Computed values

amorphous In-Ga-Zn-O (In:Ga:Zn = 2:1:3), O atom (bonded to 3 In and 1 Zn; 2.68 Å from the defect) at an O vacancy (charge 0; the missing O was bonded to 1 In and 2 Zn; nearest metals In at 1.2 Å, Zn at 2.3 Å, Zn at 2.4 Å, In at 3.0 Å and Zn at 3.1 Å) | r2SCAN (remark: not checked against measurements; a learned potential made the glass; includes a lasting rearrangement of the glass; with the core hole its sign may differ) | initial-state O 1s binding-energy shift (relative to its element's mean in the defect-free film) -0.15 eV | initial-state O 1s binding-energy shift (relative to the same atom without the defect) -0.11 eV